PBEsol predicts that Mn₃FeCo₄ (Pmm2, No. 25) (remark: doubtful) has a net magnetic moment of 0.2 μB/atom.

PBEsol predicts that the (10-10) surface of VGaO3 (P63/mmc) (8.2 Å film) has a net magnetic moment of 0.4 μB/atom.

HSE06 gives the (100) surface of KEuPdO3 (C2/m) (12.6 Å film) a net magnetic moment of 1.0 μB/atom.

HSE06 predicts that the (001) surface of Co2Cu2Al (I4/mmm) (14.2 Å film) (remark: doubtful: the cells may be in different spin or electronic states, so their differences needn't come from the stated change) has a net magnetic moment of 0.6 μB/atom.